DFT results

Within r2SCAN+rVV10, the band of the rock of CH3 bonded to Si (mixed with the antisymmetric Si-C stretch of CH3 bonded to Si; the 2nd highest in wavenumber of 3 such; 2 modes per cell) at the reacting site after the step SiMe3(NMe2) → SiMe3* + NMe2* on bare α-quartz SiO2(0001), closed by siloxane bridges (1.4 nm² cell) (remark: the product may have lower forms) is found to have a share of the named motion in the band of 59 %.
An O atom (bonded to 3 In at 2.11 to 2.15 Å) in a-InGaO (In:Ga = 2:1) (defect-free, quenched sample 7) was studied in LAK on r2SCAN geometries (remark: such values missed their lab check; a learned potential made the glass), where its quadrupole coupling C_Q of ¹⁷O equals 4.53 MHz.
Co(CH3N(CH2)CH2CH2N(CH3)CH3) adsorbed on Al/Co-terminated CoAl(110) precovered with 5.5 AlCl per nm² (0.91 nm² cell) was studied in RPBE//rev-vdW-DF2 (remark: the same calculation in rev-vdW-DF2 missed its lab check on clean surfaces; an adsorbed state may be short-lived), where its formation energy (against Co(s), CH4(g), NH3(g) and H2(g)) equals 9.61 eV and its change in adsorption energy from the clean surface (positive if weaker) equals 1.66 eV.
Within DD-RSH-CAM, arsenic in an interstitial position in ordered ZnSe$_{0.25}$S$_{0.75}$ (No. 215) (an ordered alloy) (remark: a lower state may be missing; this method missed its lab check) is found to have a lowest stable charge of -1 e.
Within RPBE//rev-vdW-DF2, Si$_3$H$_8$* + Br* → SiH$_3$SiH$_2$SiH$_2$* + HBr* on Mo/Si-terminated tetragonal MoSi$_2$(110) (remark: an adsorbate has partly split) is found to have an activation barrier from the separately adsorbed reactants of 1.21 eV.
Within PBEsol at r2SCAN's lattice, B on Ge's site next to a vacancy of Si in zinc-blende SiGe (F-43m) (an ordered alloy, charge +1, C3v symmetry, local vibrational mode: the 3rd highest of 4, in a phonon gap) (remark: its lab check passed, but had no case like this) is found to have a harmonic wavenumber (64-site cell, one k-point) of 271 cm-1.
Within ωB97M-V//ωB97X-D3(BJ), the gas-phase dissociation NbCl5(NMe3)⁺ (in loosely held pieces) → NbCl5 + NMe3⁺ (remark: not checked against measurements) is found to have a dissociation energy at 0 K of 0.42 eV.
Within LDA on r2SCAN+rVV10 geometries, a substrate-free (10$\bar{1}$0) slab of 4 cation planes cut from hexagonal La$_2$O$_3$ (space group P-3m1) (indexed on a 3.9 × 3.9 × 6.1 Å cell, 2×1 cell, with 5 H2O taken up on each face per 48 Å² cell) (remark: the same calculation in r2SCAN+rVV10 missed its lab check; the bare film is only metastable) is found to have an energy change from the bare film (per H2O taken up, negative if favorable) of -1.778 eV.
Within r2SCAN, a regular Ga-O bond near the interface of amorphous SiO2 on β-Ga2O3(-201) (0.0 Å into the β-Ga2O3 from interface 1, total charge 0, reaction: Ga-O + NH3 → Ga-NH2 + H-O) (remark: one path at one site in one model; not checked against measurements) is found to have a forward barrier of 0.73 eV, a reverse barrier of 0.34 eV and a reaction energy (final less initial state) of 0.39 eV.
Oxygen-site phosphorus in wurtzite ZnO (net spin 1 μB at charge 0 and 0 μB at charge -1) was studied in DD-r2SCAN (remark: such values missed their lab check), where its relaxation energy (charge 0, from the geometry of charge -1) equals 0.65 eV, its Huang Rhys factor (charge 0, from the geometry of charge -1) equals 21, its effective phonon energy (charge 0, along the 0/-1 configuration coordinate) equals 24 meV, its relaxation energy (charge -1, from the geometry of charge 0) equals 0.67 eV, its Huang Rhys factor (charge -1, from the geometry of charge 0) equals 22 and its effective phonon energy (charge -1, along the 0/-1 configuration coordinate) equals 25 meV.
the gas-phase dissociative electron attachment e⁻ + BMe2(Me-amd) → BMe2 + Me-amd⁻ (Me-amd: N,N'-dimethylacetamidinato) was studied in B2GP-PLYP-D3(BJ)//ωB97X-D3(BJ) (remark: not checked against measurements), where its thermochemical threshold energy at 0 K equals 3.40 eV.
Tin-site aluminum next to tin-site niobium in rutile SnO$_2$ (No. 136) (charge +1, spin 1/2, about Cs symmetry, nucleus: Sn with 6 O at 2.01 to 2.22 Å, 2.22 Å from the atom with the most spin) was studied in HSE06 (remark: the isotropic part lacks core polarization), where its principal ¹¹⁹Sn hyperfine value (smallest in size) equals 85.7 MHz, its principal ¹¹⁹Sn hyperfine value (middle in size) equals 88.4 MHz and its principal ¹¹⁹Sn hyperfine value (largest in size) equals 101 MHz.
hydrolysis of the Al–N bond in the AlN cluster model Al(OH)$_2$(H$_2$O)-NH$_2$ by H2O in aqueous solution (3 further explicit waters, in pure water, hydrolysis) was studied in LC-ωPBE-D3(BJ)/SMD//B3LYP-D4 (remark: this method missed its lab check; includes the metal's uptake of water; the metal may hold too few waters), where its Gibbs energy of the reactant complex relative to the separated reactants (25 °C) equals 9.8 kJ/mol, its Gibbs energy of the transition state relative to the separated reactants (Al-N breaks, 25 °C) equals 38.8 kJ/mol and its Gibbs energy of the product complex relative to the separated reactants (25 °C) equals -5.9 kJ/mol.
Within r2SCAN+rVV10, a surface Ti atom (bonded to 5 N, and to Br of the adsorbate; 0.1 Å below the adsorbate-free surface's top heavy atom; one of 3 alike) beside reacted SiBr4 (split into Br3Si (on Ti) and Br (on Ti)) on clean TiN(100) (coverage 0.86 per nm²) (remark: other products may be lower) is found to have a shortest bond length Ti-N of 2.06 Å, a longest bond length Ti-N of 2.12 Å and a bond length Ti-Br (to the adsorbate) of 2.81 Å.
wurtzite-type AlN with Y substituting 16.7% of the cations in c-axis-oriented columns (stress-free, Al40Y8N48 cell, uniform polarization reversal through the layered hexagonal structure) was studied in LDA (remark: not checked against measurements), where its switching barrier equals 257.7 meV per formula unit and its energy of the reversed state relative to the start, with the dopants left in place equals -0.1 meV per formula unit.
polar o-Hf$_{0.5}$Zr$_{0.5}$O$_2$ with 12.5% of the cations replaced by Ce ((111) film at +2% biaxial strain, one quasi-random Hf14Zr14Ce4O64 cell, uniform polarization reversal through the tetragonal structure) was studied in r2SCAN+rVV10, where its mean travel of the anions relative to the cations equals 0.488 Å and its effective charge of an anion over its travel equals -1.93 e.
A Zn atom (bonded to 4 O; 3.34 Å from the defect) at an O vacancy (charge +2; the missing O was bonded to 4 Zn; nearest metals Zn at 2.2 Å, Zn at 2.6 Å, Zn at 2.8 Å, Ga at 3.1 Å and Zn at 3.3 Å) in a-GaZnO (Ga:Zn = 1:2) was studied in HSE06 on r2SCAN geometries (remark: such values missed their lab check; a learned potential made the glass; includes a lasting rearrangement of the glass), where its quadrupole coupling C_Q of ⁶⁷Zn equals 18.3 MHz.
An ordered monolayer of the thiol C11H25NS (R-SH → RS* + H*, R = 11-aminoundecyl, H* on a surface anion) on clean GaN(10$\bar{1}$0) surface (2.43 molecules per nm², 2 per cell) was studied in rev-vdW-DF2 (remark: this kind of calculation missed its lab check; such changes were mostly too negative), where its change in work function on coating (the step in the vacuum level, with no band bending) equals -0.68 eV.
An O atom (bonded to 3 In; 2.31 Å from the defect) at interstitial H (charge -1; as a hydroxyl; nearest metals Ga at 2.6 Å, In at 2.7 Å, In at 2.8 Å, In at 3.0 Å and In at 3.4 Å) in a-In–Ga–Zn–O with cation ratio In:Ga:Zn = 3:2:1 was studied in r2SCAN (remark: not checked against measurements; a learned potential made the glass; it may ionize in a larger cell; metals trap two of the electrons, and in HSE06 such forms are almost never as stable as charge +1; without the cell's charged background, about 0.2 eV higher per unit of positive charge; with the core hole its sign may differ), where its initial-state O 1s binding-energy shift (relative to its element's mean in the defect-free film) equals -0.36 eV and its initial-state O 1s binding-energy shift (relative to the same atom without the defect) equals -0.24 eV.
Within r2SCAN+rVV10, Y+P co-substituted HfO$_2$ with the tetragonal P42/nmc structure (cation-site fractions: 3.12% Y, 3.12% P) (stress-free, one quasi-random Hf30YPO64 cell) (remark: not checked against measurements) is found to have a shortest edge of the pseudocubic cell of 5.059 Å, a middle edge of the pseudocubic cell of 5.062 Å and a longest edge of the pseudocubic cell of 5.178 Å.
near-interfacial O_i defect in an a-HfO$_2$/a-In$_3$GaZn$_2$O$_8$ stack (1.4 Å into the amorphous HfO2 from interface 2, bonded to 2 Hf + 1 O at charge 0, bonded to 2 Hf + 1 Zn at charge -2) was studied in HISS (remark: one site in one model; shallow levels aren't counted; the defect moves or rebonds away from this site), where its stable charge with the Fermi level at the VBM of amorphous In3GaZn2O8 equals 0.00 e and its stable charge with the Fermi level at the CBM of amorphous In3GaZn2O8 equals -2 e.
Within ωB97M-V//ωB97X-D3(BJ), gaseous Co(EtCp)(OH) (name: (ethylcyclopentadienyl)(hydroxo)cobalt) (remark: the doublet is spin-contaminated, so the true gap may differ much) is found to have an electronic energy of the doublet relative to the quartet of 0.61 eV.
the oxidation of the Si–H bond in the silicon cluster model Si(SiH$_3$)$_3$–H by HO$_2$⁻ in aqueous solution (no further explicit waters, etchant at 1 mol/L, multistep oxidation) was studied in r2SCAN-D4/SMD//B3LYP-D4 (remark: this method missed its lab check; no saddle was found, so a constrained structure stands in for it; in ωB97M-V/SMD it lies below a neighboring minimum, so is no barrier from that side; with so few waters the separated reactants lie too high, so the etchant seems too reactive), where its Gibbs energy of the first transition state relative to the separated reactants (Si-O forms, 25 °C) equals 17.9 kJ/mol.
An S atom (bonded to H and C, and to 2 Rh of the surface) of intact adsorbed MeSH on clean Rh(111) surface (coverage 1.01 per nm²) was studied in RPBE ΔSCF on r2SCAN+rVV10 geometries (remark: not checked against measurements; at best metastable, as a reacted form is lower), where its core-level S 2p3/2 binding-energy shift (relative to S bonded to H and C in gaseous MeSH, after adding the adsorbate-free surface's work function) equals -0.36 eV.